We ran r2SCAN+rVV10 on initially bare Au(111), after adsorbing 4.6 Cl per nm² (0.87 nm² cell) and found that its number of broken back bonds in the cell is 0.
We ran PBE0-D3(BJ)/SMD//B3LYP-D4 with no outer waters on the aqueous conversion of [Ta(C6H4O2)2(OH)2]⁻ (distorted octahedral, singlet, ligand bound by 4 phenolic O) to [Ta(C6H4O2)(C6H5O2)(OH)3]⁻ (octahedral, singlet, ligand bound by 3 phenolic O, protonated at phenolic O) (balanced by liquid water; ligand, in any protonation state: catecholate) (remark: not checked against measurements) and found that its standard Gibbs energy change at 25 °C is 26.6 kJ/mol.
We ran r2SCAN on one C atom replacing Si in the vicinity of the SiO2/4H-SiC(1-100) interface (0.3 Å into the amorphous SiO2 from interface 1, at a site bonded to 1 C + 3 O) (remark: one site in one model; includes a wider rearrangement of the stack; involves a charge that breaks a bond of the interface's own; the same calculation in HSE06 missed its lab check) and found that its effective correlation energy U (charge -1) is -1.73 eV.
When the gas-phase protolysis RuOF4 + HCOOH → RuO(HCOO)F3 + HF is calculated with ωB97X-D3(BJ), the Ru-O distance (new bond in the first product) is 2.10 Å, the Ru-O Mayer bond order (new bond in the first product) is 1.13, the Hirshfeld charge on the Ru in the first product is 0.95 e, the H-F distance (new bond in the second product) is 0.93 Å and the H-F Mayer bond order (new bond in the second product) is 0.97.
We ran r2SCAN molecular dynamics on the recoil ejection of AlF from the surface of (110)-oriented aluminum with 8.9 × 10¹⁴ fluorine atoms/cm² added to its bare surface (kick along the outward normal to the group AlF as a whole, which has 4 Al-F and 1 Al-Al bonds to the surface and whose Al lies 1.43 Å below the highest atom, 0.90 nm² cell at 0 K, one trajectory after a recoil of 11.63 eV) and found that its force pulling the AlF back (at 83.23 fs) is 0.89 eV/Å, its force pulling the AlF back (at 106.87 fs) is 1.00 eV/Å, its force pulling the AlF back (at 136.94 fs) is 1.00 eV/Å, its force pulling the AlF back (at 190.98 fs) is -0.05 eV/Å and its force pulling the AlF back (at 262.85 fs) is 0.32 eV/Å.
We ran PBEsol (partly with r2SCAN force constants) + T-matrix and Boltzmann transport on Si at an interstitial site (Si_{i}) in β-Ga2O3 (C2/m) (charge +4, no free-carrier scattering, 1e20 defects/cm³, axes b < c < a) (remark: the same calculation in r2SCAN missed its lab check on dopants that give free carriers; the defect's scattering is probably a little low; rough, as a distortion around the defect is nearly unstable) and found that its lattice thermal conductivity at 300 K (along a) is 6.75 W/(m K), its lattice thermal conductivity at 300 K (along b) is 10.1 W/(m K) and its lattice thermal conductivity at 300 K (perpendicular to a and b) is 8.89 W/(m K).
When Cu substituting for Al (Cu_{Al}) in YAG (Al5Y3O12) (Ia-3d) (on the 16a site with 6 O neighbours at a mean 1.92 Å, with the pure elements as reservoirs) is calculated with HSE06 (remark: not checked against measurements), the formation energy with Fermi level at valence band top (charge -2) is 15.10 eV.
When diffusion of subsurface H toward the Si/Ti-terminated Ti5Si3(0001) surface (the most weakly bound atom of an adsorbed layer of 10.4 H atoms/nm² (5 per cell), with the others left on the surface, from its most stable site 2.15 to 4.3 Å deep to that up to 2.15 Å deep, no tunneling) is calculated with rev-vdW-DF2 + harmonic transition-state theory (remark: not checked against measurements), the log10 of the rate constant in s⁻¹ (200 °C) is 8.7, the log10 of the rate constant in s⁻¹ (300 °C) is 9.4 and the log10 of the rate constant in s⁻¹ (400 °C) is 9.9.
We ran PBEsol on rescaled r2SCAN geometries on a freestanding NW (wire axis ∥ [2-1-10], D = 0.47 nm) of trigonal Al3Cu2 (P-3m1) (5 atoms per repeat, as Al3Cu2) (remark: not checked against measurements; run without spin, though it may be magnetic) and found that its excess energy over the bulk crystal (0 K) is 1.285 eV/atom and its excess energy per nominal surface area (0 K) is 1.69 J/m².
When the gas-phase abstraction pathway from Nb(CH3O)5 + CH3 to Nb(CH3O)4(HCHO) + CH4 is calculated with ωB97M-V//ωB97X-D3(BJ) (remark: this method missed its lab check on activation energies), the activation enthalpy at 298 K (from separated reactants, doublet path) is 38.4 kJ/mol.
When the splitting of surface-bound NH3 into surface-bound NH2 and H on the Al/Co-terminated (110) face of CoAl already carrying 6.6 AlCl adsorbates per square nanometer (0.91 nm² cell) is calculated with optB88-vdW//rev-vdW-DF2 (remark: the same calculation in rev-vdW-DF2 missed its lab check on clean surfaces' barriers), the activation barrier from the adsorbed reactant is 1.10 eV, the reverse activation barrier from the separately adsorbed products is 1.25 eV and the energy of the transition state less that on the clean surface, both relative to the gas is 0.21 eV.
We ran ωB97M-V/C-PCM//B3LYP-D4 on acidic Si–O hydrolysis (cluster: SiF3-OSi(OH)3, model for: SiO2, etchant: aq. H3O⁺) (no further explicit waters, etchant at 1 mol/L, associative path) (remark: this method missed its lab check; with so few waters the barrier may be far off) and found that its Gibbs energy barrier at 25 °C (largest rise from the reactants or any minimum reached first) is 89.9 kJ/mol and its log10 of the Eyring rate per bond in s⁻¹ (25 °C, 1 mol/L of etchant) is -3.0.
When an O atom (bonded to 1 In and 2 Ga; 3.58 Å from the defect) at an O vacancy holding two H (charge 0; as two H on metals; the missing O was bonded to 3 Ga; nearest metals Ga at 1.9 Å, Ga at 2.3 Å, Ga at 2.7 Å, Ga at 3.0 Å and Ga at 3.3 Å) in amorphous indium-gallium oxide (1:2 In:Ga) is calculated with LAK on r2SCAN geometries (remark: such values missed their lab check; a learned potential made the glass; includes a lasting rearrangement of the glass), the quadrupole coupling C_Q of ¹⁷O is 4.84 MHz.
When interstitial C near the interface of amorphous Al2O3 on amorphous InGaZn4O7 (1.3 Å into the amorphous Al2O3 from interface 2, bonded to 2 O + 1 Zn at charge +2, bonded to 1 Al + 1 In + 2 O at charge 0) is calculated with TASK (remark: one site in one model; a metastable level in HSE06; includes a wider rearrangement of the stack; not converged with the cell's size; the same calculation in HSE06 missed its lab check), the transition level above valence band of amorphous InGaZn4O7 (+1/0) is 1.90 eV.
We ran r2SCAN ΔSCF on r2SCAN+rVV10 geometries on an N atom (in H3N2; bonded to H and N, and to Sn of the surface; accepting 2 H bonds from O) of the adsorbed product of the step OH* + N2H4 → NHNH2* + H2O on hydroxylated rutile SnO2(110) with surface densities of 4.7 terminal and 4.7 bridging OH per nm² (coverage 0.78 per nm²) (remark: not checked against measurements; the product may have lower forms) and found that its core-level N 1s binding-energy shift (relative to N bonded to 2 H and N in gaseous N2H4) is -1.88 eV, its initial-state part of the N 1s shift (relative to N bonded to 2 H and N in gaseous N2H4) is 0.71 eV and its final-state (screening) part of the N 1s shift (relative to N bonded to 2 H and N in gaseous N2H4) is -2.59 eV.
When the gas-phase dissociative electron attachment e⁻ + Ru(CO)4(py) → Ru(CO)3(py)⁻ + CO (py: pyridine) is calculated with B2GP-PLYP-D3(BJ)//ωB97X-D3(BJ) (remark: not checked against measurements), the thermochemical threshold energy at 0 K is 0.20 eV.
We ran r2SCAN+rVV10 on an O atom (bonded to 2 Si of the surface; one of 2 alike) of reacted RuO4 (split into O2Ru (on Si) and 2 × O (on Si)) on Si(100)-(2×1) with the dangling bond of every dimer atom saturated by one F (coverage 0.85 per nm²) (remark: other products may be lower) and found that its bond length O-Si (to the surface) is 1.64 Å and its height above the adsorbate-free surface's top heavy atom is -0.9 Å.
When the reaction Mo(C6H6)2* → Mo(cyclo[CCHCHCHCHCH])(C6H6)* + H* on Si-terminated Mo3Si(110) is calculated with harmonic transition-state theory on r2SCAN+rVV10//rev-vdW-DF2 (remark: the same calculation in rev-vdW-DF2 missed its lab check on barriers; the barrier may be too low, as DFT didn't follow the whole path), the log10 of the reaction probability per collision from the gas (300 °C) is -0.4.
When SiH3SiHSiH3 adsorbed on Si-terminated C54-TiSi2(111) precovered with 10.3 CH3 per nm² (1.36 nm² cell) is calculated with r2SCAN+rVV10//rev-vdW-DF2 (remark: the same calculation in rev-vdW-DF2 missed its lab check on clean surfaces; the surface itself rearranges; the layer has a lower arrangement that the search missed; may include a further rebuilding of the surface), the formation energy (against SiH4(g) and H2(g)) is 1.09 eV.
When substitutional Si on the Ge site at the Lomer dislocation core in cubic Ge (Fd-3m) (Burgers vector 1/2⟨110⟩, line along ⟨110⟩, glide plane (001), core structure: 5/7 ring, one defect per 16.1 Å of line) is calculated with r2SCAN (remark: the crystal between the cell's cores is strongly sheared), the distance from Si to its nearest atom (in the bulk, charge 0) is 2.42 Å, the Löwdin charge of Si (in the bulk, charge 0) is 0.13 e and the relaxation volume (in the bulk, charge 0) is -3.3 Å³.
We ran HSE06 ΔSCF on a Hf atom (bonded to 6 O at 2.01 to 2.81 Å; 2.0 Å from the defect's centre; 4.8 Å into the amorphous HfO2 from the other interface) at an O vacancy (charge 0; 5.5 Å into the amorphous HfO2 from the interface) in a stack of amorphous HfO2 film on amorphous SiO2 (remark: atoms' shifts narrowly missed their lab check; one small model of the interface; the frozen core made Hf's shifts 21% too large in test molecules) and found that its core-level Hf 4f binding-energy shift (relative to the same atom without the defect) is -0.81 eV.
When a C atom (bonded to 3 H and C; one of 2 alike) of intact adsorbed iPrOH on clean Cu2O(111) (coverage 0.81 per nm²) is calculated with r2SCAN+rVV10 (remark: another termination may be more stable; the surface is metastable, as it has a lower form; includes a rearrangement of the slab), the shortest bond length C-H is 1.09 Å, the longest bond length C-H is 1.10 Å, the bond length C-C is 1.51 Å and the height above the adsorbate-free surface's top heavy atom is 2.3 Å.
When wurtzite ZnO with Mn on 25% of the cation sites (stress-free, one quasi-random Zn36Mn12O48 cell, lowest unconstrained path found for polarization reversal in 48 formula units) is calculated with r2SCAN (remark: not checked against measurements; an electronic state is unsure; a structure has almost no gap, so the k-mesh may be too coarse), the switching barrier is 58.0 meV per formula unit.
When the Y-Mg pair (Y_{Hf}–Mg_{Hf}) in orthorhombic HfO2 (Pca21) (in its lowest form at each charge) is calculated with r2SCAN (remark: the pair may not be bound; not checked against measurements), the lowest principal value of the elastic dipole (positive if it expands the crystal) (charge -3, Fermi level at the valence band top) is 8.6 eV, the middle principal value of the elastic dipole (positive if it expands the crystal) (charge -3, Fermi level at the valence band top) is 17.5 eV and the highest principal value of the elastic dipole (positive if it expands the crystal) (charge -3, Fermi level at the valence band top) is 19.6 eV.